DFT results

[r2SCAN+rVV10] 1T-platinum diselenide (P3̄m1, trigonal), temperature: 300 K: phonon thermal conductivity = 37 W/m·K, lattice contribution to thermal conductivity in the isotopically pure limit = 39 W/m·K, κ_ph with boundary scattering for 100 nm grains = 18 W/m·K, phonon thermal diffusivity = 20 mm²/s, volumetric heat capacity at constant volume = 1.85 MJ/(m³ K), heat-capacity-weighted phonon–phonon linewidth in per cent of frequency = 0.31 [observed: thermal conductivity = 38.9 W/(m K) (in the basal plane, 42 nm thick flake, from Eg mode, optothermal Raman)]
[r²SCAN] alpha-CaAlF5 (C2/c), at 300 K: phonon thermal conductivity = 4.7 W/m·K, lattice contribution to thermal conductivity in the isotopically pure limit = 4.7 W/m·K, κ_ph with boundary scattering for 100 nm grains = 3.9 W/m·K, phonon thermal diffusivity = 1.8 mm²/s, volumetric heat capacity at constant volume = 2.54 MJ/(m³ K), heat-capacity-weighted phonon–phonon linewidth in per cent of frequency = 3.8
[r2SCAN+rVV10] α-titanium nitride iodide, temperature: 600 K: phonon thermal conductivity = 4.6 W/m·K, lattice contribution to thermal conductivity in the isotopically pure limit = 4.6 W/m·K, κ_ph with boundary scattering for 100 nm grains = 3.6 W/m·K, phonon thermal diffusivity = 2.4 mm²/s, volumetric heat capacity at constant volume = 1.88 MJ/(m³ K), heat-capacity-weighted phonon–phonon linewidth in per cent of frequency = 4.6
[r2SCAN+rVV10] Cs₂Pd₃Te₄ (Fmmm, orthorhombic), temperature: 300 K: a-axis lattice thermal conductivity = 1.3 W/m·K, LTC along the b-axis = 1.2 W/m·K, lattice thermal conductivity κ_l in the c direction = 0.37 W/m·K
[r²SCAN] YPS (Pnma, orthorhombic), temperature: 300 K: a-axis lattice thermal conductivity = 7.1 W/m·K, LTC along the b-axis = 8.8 W/m·K, lattice thermal conductivity κ_l in the c direction = 3.6 W/m·K
[r2SCAN+rVV10] ZnInGaTe₄ (I4̄, tetragonal), temperature: 300 K: a-axis lattice thermal conductivity = 4.0 W/m·K, LTC along the b-axis = 4.0 W/m·K, lattice thermal conductivity κ_l in the c direction = 4.6 W/m·K
[r2SCAN+U] Mg₁₄ZnMnO₁₆ (Pmmm, orthorhombic), temperature: 300 K: phonon thermal conductivity = 24 W/m·K, lattice contribution to thermal conductivity in the isotopically pure limit = 25 W/m·K, κ_ph with boundary scattering for 100 nm grains = 10 W/m·K, phonon thermal diffusivity = 7.3 mm²/s, volumetric heat capacity at constant volume = 3.31 MJ/(m³ K), heat-capacity-weighted phonon–phonon linewidth in per cent of frequency = 1.0
[r2SCAN+rVV10] NaBa3TaS6 (R-3c), at 600 K: phonon thermal conductivity = 0.95 W/m·K, lattice contribution to thermal conductivity in the isotopically pure limit = 0.95 W/m·K, κ_ph with boundary scattering for 100 nm grains = 0.80 W/m·K, phonon thermal diffusivity = 0.61 mm²/s, volumetric heat capacity at constant volume = 1.56 MJ/(m³ K), heat-capacity-weighted phonon–phonon linewidth in per cent of frequency = 6.9
[r²SCAN] NiMnSe₂ (P3̄m1, trigonal), temperature: 300 K: a-axis lattice thermal conductivity = 3.7 W/m·K, LTC along the b-axis = 3.7 W/m·K, lattice thermal conductivity κ_l in the c direction = 4.2 W/m·K
[r²SCAN] Ca2InRuO6 (P21/c), at 300 K: phonon thermal conductivity = 4.9 W/m·K, lattice contribution to thermal conductivity in the isotopically pure limit = 5.0 W/m·K, κ_ph with boundary scattering for 100 nm grains = 3.5 W/m·K, phonon thermal diffusivity = 1.8 mm²/s, volumetric heat capacity at constant volume = 2.71 MJ/(m³ K), heat-capacity-weighted phonon–phonon linewidth in per cent of frequency = 2.3
[r²SCAN] Na₃Mg₂P₅O₁₆ (P2/c, monoclinic), temperature: 600 K: a-axis lattice thermal conductivity = 1.2 W/m·K, LTC along the b-axis = 1.2 W/m·K, lattice thermal conductivity κ_l in the c direction = 1.3 W/m·K
[r2SCAN+rVV10] KGd₂CuSe₄ (Cmcm, orthorhombic), temperature: 300 K: phonon thermal conductivity = 2.1 W/m·K, lattice contribution to thermal conductivity in the isotopically pure limit = 2.1 W/m·K, κ_ph with boundary scattering for 100 nm grains = 1.5 W/m·K, phonon thermal diffusivity = 1.3 mm²/s, volumetric heat capacity at constant volume = 1.56 MJ/(m³ K), heat-capacity-weighted phonon–phonon linewidth in per cent of frequency = 1.9
[r2SCAN+rVV10] BaSr₅Te₆ (C2/m, monoclinic), temperature: 300 K: a-axis lattice thermal conductivity = 6.8 W/m·K, LTC along the b-axis = 6.2 W/m·K, lattice thermal conductivity κ_l in the c direction = 6.9 W/m·K
[r²SCAN] CaAs₂ (P2₁/m, monoclinic), temperature: 300 K: phonon thermal conductivity = 3.4 W/m·K, lattice contribution to thermal conductivity in the isotopically pure limit = 3.4 W/m·K, κ_ph with boundary scattering for 100 nm grains = 2.4 W/m·K, phonon thermal diffusivity = 2.0 mm²/s, volumetric heat capacity at constant volume = 1.71 MJ/(m³ K), heat-capacity-weighted phonon–phonon linewidth in per cent of frequency = 1.8
[r2SCAN+U] Y2MnPdO6 (P21/c), at 300 K: a-axis lattice thermal conductivity = 4.6 W/m·K, LTC along the b-axis = 5.2 W/m·K, lattice thermal conductivity κ_l in the c direction = 4.0 W/m·K
[r²SCAN] K₂Zn(SeO₃)₂ (R3̄m, rhombohedral), temperature: 300 K: phonon thermal conductivity = 1.8 W/m·K, lattice contribution to thermal conductivity in the isotopically pure limit = 1.8 W/m·K, κ_ph with boundary scattering for 100 nm grains = 1.6 W/m·K, phonon thermal diffusivity = 0.79 mm²/s, volumetric heat capacity at constant volume = 2.26 MJ/(m³ K), heat-capacity-weighted phonon–phonon linewidth in per cent of frequency = 6.2
[r²SCAN] D023 MnPd₃ (I4/mmm, tetragonal), temperature: 600 K (remark: metallic, and in good metals electrons carry most of the heat; by PBEsol, their part is 43 W/(m K) at 300 K; the lattice part leaves out scattering by electrons, so may be too high): a-axis lattice thermal conductivity = 2.6 W/m·K, LTC along the b-axis = 2.6 W/m·K, lattice thermal conductivity κ_l in the c direction = 2.5 W/m·K
[r²SCAN] MgGeN2 (Cm), at 600 K: a-axis lattice thermal conductivity = 25 W/m·K, LTC along the b-axis = 36 W/m·K, lattice thermal conductivity κ_l in the c direction = 22 W/m·K
[r²SCAN] Ca₂CuO₂F₂ (I4/mmm, tetragonal), temperature: 600 K: a-axis lattice thermal conductivity = 4.4 W/m·K, LTC along the b-axis = 4.4 W/m·K, lattice thermal conductivity κ_l in the c direction = 2.7 W/m·K
[r²SCAN] Mo₃S₄ (R3̄, rhombohedral), temperature: 300 K: a-axis lattice thermal conductivity = 5.6 W/m·K, LTC along the b-axis = 5.6 W/m·K, lattice thermal conductivity κ_l in the c direction = 5.7 W/m·K
[r²SCAN] AcOBr (actinium oxybromide) (P4/nmm, tetragonal), temperature: 300 K: a-axis lattice thermal conductivity = 6.7 W/m·K, LTC along the b-axis = 6.7 W/m·K, lattice thermal conductivity κ_l in the c direction = 1.5 W/m·K
[r²SCAN] La₃AgGeS₇ (P6₃, hexagonal), temperature: 300 K: phonon thermal conductivity = 2.2 W/m·K, lattice contribution to thermal conductivity in the isotopically pure limit = 2.2 W/m·K, κ_ph with boundary scattering for 100 nm grains = 1.6 W/m·K, phonon thermal diffusivity = 1.3 mm²/s, volumetric heat capacity at constant volume = 1.63 MJ/(m³ K), heat-capacity-weighted phonon–phonon linewidth in per cent of frequency = 1.9
[r²SCAN] Ba₃Sn₂ (P4₃2₁2, tetragonal), temperature: 600 K: a-axis lattice thermal conductivity = 0.43 W/m·K, LTC along the b-axis = 0.43 W/m·K, lattice thermal conductivity κ_l in the c direction = 0.43 W/m·K
[r²SCAN] orthorhombic barium indate, temperature: 600 K: phonon thermal conductivity = 1.6 W/m·K, lattice contribution to thermal conductivity in the isotopically pure limit = 1.6 W/m·K, κ_ph with boundary scattering for 100 nm grains = 1.3 W/m·K, phonon thermal diffusivity = 0.67 mm²/s, volumetric heat capacity at constant volume = 2.33 MJ/(m³ K), heat-capacity-weighted phonon–phonon linewidth in per cent of frequency = 7.5
[r²SCAN] BaMnRhO₆ (P312, trigonal), temperature: 600 K: a-axis lattice thermal conductivity = 3.3 W/m·K, LTC along the b-axis = 3.3 W/m·K, lattice thermal conductivity κ_l in the c direction = 1.5 W/m·K
[r2SCAN+rVV10] BaLa₂S₄ (Pnma, orthorhombic), temperature: 600 K: phonon thermal conductivity = 1.1 W/m·K, lattice contribution to thermal conductivity in the isotopically pure limit = 1.1 W/m·K, κ_ph with boundary scattering for 100 nm grains = 0.92 W/m·K, phonon thermal diffusivity = 0.73 mm²/s, volumetric heat capacity at constant volume = 1.47 MJ/(m³ K), heat-capacity-weighted phonon–phonon linewidth in per cent of frequency = 4.7
[r2SCAN+rVV10] Cr2Te2BrCl (Pmm2), at 300 K (remark: metallic, and in good metals electrons carry most of the heat; the lattice part leaves out scattering by electrons, so may be too high): a-axis lattice thermal conductivity = 13 W/m·K, LTC along the b-axis = 6.3 W/m·K, lattice thermal conductivity κ_l in the c direction = 1.1 W/m·K
[r²SCAN] Ba₂Zn₂O₂TeSe (P3m1, trigonal), temperature: 300 K: phonon thermal conductivity = 2.8 W/m·K, lattice contribution to thermal conductivity in the isotopically pure limit = 2.9 W/m·K, κ_ph with boundary scattering for 100 nm grains = 2.1 W/m·K, phonon thermal diffusivity = 1.8 mm²/s, volumetric heat capacity at constant volume = 1.56 MJ/(m³ K), heat-capacity-weighted phonon–phonon linewidth in per cent of frequency = 2.4
[r²SCAN] AuRhS₂ (R3̄m, rhombohedral), temperature: 600 K: phonon thermal conductivity = 12 W/m·K, lattice contribution to thermal conductivity in the isotopically pure limit = 12 W/m·K, κ_ph with boundary scattering for 100 nm grains = 7.5 W/m·K, phonon thermal diffusivity = 5.8 mm²/s, volumetric heat capacity at constant volume = 2.11 MJ/(m³ K), heat-capacity-weighted phonon–phonon linewidth in per cent of frequency = 2.2
[r²SCAN] CuGaSeS (I212121), at 600 K: phonon thermal conductivity = 3.1 W/m·K, lattice contribution to thermal conductivity in the isotopically pure limit = 3.1 W/m·K, κ_ph with boundary scattering for 100 nm grains = 1.8 W/m·K, phonon thermal diffusivity = 1.5 mm²/s, volumetric heat capacity at constant volume = 2.02 MJ/(m³ K), heat-capacity-weighted phonon–phonon linewidth in per cent of frequency = 5.7
[r²SCAN] V8C7 (P4332), at 600 K (remark: metallic, and in good metals electrons carry most of the heat; the lattice part leaves out scattering by electrons, so may be too high): phonon thermal conductivity = 14 W/m·K, lattice contribution to thermal conductivity in the isotopically pure limit = 14 W/m·K, κ_ph with boundary scattering for 100 nm grains = 8.3 W/m·K, phonon thermal diffusivity = 3.5 mm²/s, volumetric heat capacity at constant volume = 3.89 MJ/(m³ K), heat-capacity-weighted phonon–phonon linewidth in per cent of frequency = 0.99
[r²SCAN] ZnTa2O6 (Pbcn), at 600 K: a-axis lattice thermal conductivity = 2.0 W/m·K, LTC along the b-axis = 1.6 W/m·K, lattice thermal conductivity κ_l in the c direction = 2.4 W/m·K